Computed values

PBEsol on r2SCAN+rVV10 geometries run on free-standing HfO2 slab (parent phase: polar orthorhombic Pca21, orientation: (101), cation layers: 8), polar along c, each face carrying 1 × 2 Cl in place of 1 O per 36 Å² (remark: not checked against measurements) finished: bulk energy difference ΔE, parent phase minus monoclinic (P21/c) phase = 60.0 meV per cation